DFT results

| Formula | Space group | System | Theory | Volume per atom [Å3/atom] |
|---|---|---|---|---|
| Sr2CoGaO5 | P1 | - | r2SCAN+U | 13.2 |
| PIO4 | I-4 | - | r2SCAN meta-GGA | 13.9 |
| Ba2In2N4Sn | P21/m | - | r2SCAN meta-GGA | 21.9 |
| FNbO4Se | P21/c | - | r2SCAN+rVV10 | 14.1 |
| Al2GaMoTe6 | P1 | - | r2SCAN+rVV10 | 30.0 |
| Se5Sr2Y2 | C2/m | spin-paired calculation | r2SCAN meta-GGA | 30.0 |
| ruthenium tetroxide (RuO4) | I-43m | - | r2SCAN meta-GGA | 18.0 |
| SrRuO5 | P6422 | - | r2SCAN+U | 17.0 |
| Cs4SnGe8 | Pmn21 | - | r2SCAN meta-GGA | 37.8 |
| Mo20P13 | P-6 | spin-paired calculation | r2SCAN+rVV10 | 14.2 |
| AgFe4F14 | P21/c | - | HSE06 hybrid DFT | 12.6 |
| F7GaGe | C2221 | - | r2SCAN+rVV10 | 11.1 |